DFT results

[HSEsol] PdAgSn2, (11-20) film, about 10 Å thick: workfunction = 4.57 eV
[HSE] ordered Cs0.5K0.5NaTe (10-10) surface in P-3m1, trigonal, 13.9 Å film: computed min. direct gap = 1.978 eV
[GGA-PBEsol] TiCu3Zn4 in P4/mmm, tetragonal, substitutional iron impurity at the copper site (site 3 of 3), 1 in 12: DOS near E_F (about ±0.4 eV) = 0.565 states/eV per atom, spin polarisation near the Fermi level = -10.64 %, net spin magnetic moment per cell = 3.716 μB, highest spin magnetic moment among all atomic sites = 2.547 μB
[r²SCAN] Co4NiCu2 (11-20) surface in R3m, rhombohedral, 4.9 Å film: net magnetic moment μ = 1.22 μ_B/atom